First-principles data

compound; case; functional; remark; transition-state energy relative to the adsorbed state [eV]; transition-state energy relative to the separated reactants [eV]; energy barrier of the reverse surface reaction, from adsorbed products [eV]; overall activation energy, largest rise from any state to a later one, with desorption included [eV]
α-cristobalite SiO2(101) with 4.9 single silanols per nm²; "reaction O-SiMe3* + H → O-SiMe2(CH2)* + H2 (hydrogen abstraction by a radical; following O-H* + SiMe3(NMe2) → O-SiMe3* + HNMe2; the grafted Si is bonded to one O of the surface), 1.63 nm² cell"; HSE06-D3(BJ)//r2SCAN+rVV10; not checked against measurements; 0.37; 0.36; 0.41; 0.37